compound; symmetry; case; method; remark; result
alpha-quartz SiO2; P3221; B on Si's site next to interstitial Na, charge 0; r2SCAN; such values missed their lab check; "initial-state O 1s core-level shift (CLS, binding-energy scale) from pristine bulk for one atom in the shell 3.0 Å from the defect center, higher in value of the shell's 2 site classes 0.48 eV; O 1s XPS binding energy shift from the pristine host (initial-state approximation, one atom 3.3 Å away from the defect center) 0.59 eV; Si 2p XPS binding energy shift from the pristine host (initial-state approximation, one atom 3.3 Å away from the defect center) -0.38 eV; O 1s XPS binding energy shift from the pristine host (initial-state approximation, one atom 3.5 Å away from the defect center) 0.65 eV; initial-state ΔE_B(Si 2p), defective minus perfect crystal, for a single atom 3.8 Å from the defect centre (lower signed value of 2 site types there) -0.48 eV; initial-state Si 2p core-level shift (CLS, binding-energy scale) from pristine bulk for one atom in the shell 3.8 Å from the defect center, higher in value of the shell's 2 site classes 0.37 eV"
wurtzite GaN with Ca on 4.17% of the cation sites and Si on 4.17% of the cation sites; -; stress-free, one quasi-random Ga44Ca2Si2N48 cell, lowest unconstrained path found for polarization reversal in 48 formula units; r2SCAN+rVV10; not checked against measurements; ferroelectric switching barrier 112.6 meV per formula unit
reaction Ru(CH2CHCHCH2)(PhEt)* + O* → Ru(cyclo[C(CHCH3)CHCHCHCHCH])(CH2CHCHCH2)* + OH* on Ru(10-11); -; PhEt: ethylbenzene; optB88-vdW//rev-vdW-DF2; "the same calculation in rev-vdW-DF2 missed its lab check; the barrier may be far too high, as the path may not begin at the reactant's lowest pose"; activation barrier from reactants adsorbed at infinite separation 1.55 eV
zinc blende SiGe; -; N incorporated on the Si sublattice, ordered alloy, total magnetic moment 0 μB for q = +1 and 1 μB for q = 0; HISS; this method missed its lab check; "(+/0) level relative to the valence band maximum 0.79 eV; (+/0) level's depth below the conduction band minimum 0.56 eV"